DFT results

| compound | space group | system | theory | remark | result |
|---|---|---|---|---|---|
| HfZrO4 | Pc | Al on Hf's site next to N on O's site, polar orthorhombic phase, Hf and Zr in alternate (001) planes, charge +3, spin 1/2, on the O site with 2 Hf and 1 Zr at a mean 2.11 Å, about C1 symmetry, nucleus: Zr with 7 O at 2.05 to 2.32 Å, 3.11 Å from the atom with the most spin | HSE06 | - | quadrupole interaction constant eQV_zz/h for zirconium-91 -24.3 MHz; electric field gradient asymmetry parameter 0.69; net unpaired spin inside the atomic Voronoi polyhedron 0.011 electrons; Ns↑ − Ns↓ in the atom's PAW sphere 0.003 electrons; site-projected net spin of p character (PAW sphere) 0.002 electrons; d-orbital spin population in the atom's PAW sphere 0.005 electrons |
| monoclinic ZrO2 | P21/c | Ge on Zr's site next to Ge on Zr's site, charge +1, spin 1/2, about Ci symmetry, nucleus: Zr with 7 O at 2.05 to 2.30 Å, 4.52 Å from the atom with the most spin, mean of 2 alike | DD-PBE0 on HSE06 geometries | - | quadrupole interaction constant eQV_zz/h for zirconium-91 -26.8 MHz; net unpaired spin inside the atomic Voronoi polyhedron 0.000 electrons |
| α-aluminium oxide | R-3c | zirconium atom occupying an aluminum lattice site paired with a chlorine atom occupying an oxygen lattice site (Zr_Al–Cl_O), charge 0, spin 1, about C1 symmetry, nucleus: Zr with 5 O at 2.11 to 2.31 Å and 1 Cl at 2.35 Å, part of the defect and with the most spin | r²SCAN on HSE06 geometries | not checked against measurements; the ground state is unsure | quadrupole interaction constant eQV_zz/h for zirconium-91 52.1 MHz |
| C-type yttrium(III) oxide | - | zirconium atom occupying an yttrium lattice site (Zr_Y), charge 0, spin 1/2, on the Y site with 6 O at a mean 2.28 Å, about C3 symmetry, nucleus: Zr with 6 O at 2.17 to 2.25 Å, part of the defect and with the most spin | r²SCAN on HSE06 geometries | not checked against measurements | quadrupole interaction constant eQV_zz/h for zirconium-91 -30.1 MHz |
| zircon (ZrSiO4) | - | hydrogen at an interstitial site paired with a fluorine atom occupying an oxygen lattice site (H_i–F_O), charge +1, spin 1/2, about C1 symmetry, nucleus: Zr with 7 O at 2.12 to 2.49 Å and 1 F at 2.35 Å, with the most spin | HSE06 | not checked against measurements; this charge is never the stable one | quadrupole interaction constant eQV_zz/h for zirconium-91 54.3 MHz; electric field gradient asymmetry parameter 0.79 |
| low quartz (silicon dioxide) | - | sodium at an interstitial site paired with a zirconium atom occupying a silicon lattice site (Na_i–Zr_Si), charge 0, spin 1/2, about C1 symmetry, nucleus: Zr with 4 O at 1.97 to 2.06 Å, part of the defect and with the most spin | DD-PBE0 on HSE06 geometries | not checked against measurements; this charge is never the stable one | quadrupole interaction constant eQV_zz/h for zirconium-91 67.0 MHz |
| wurtzite AlN | P63mc | Zr on Al's site next to interstitial N, charge +1, spin 1/2, about C1 symmetry, nucleus: Zr with 6 N at 2.03 to 2.66 Å, part of the defect, 2.06 Å from the atom with the most spin | DD-PBE0 on HSE06 geometries | - | quadrupole interaction constant eQV_zz/h for zirconium-91 43.0 MHz; net unpaired spin inside the atomic Voronoi polyhedron -0.012 electrons |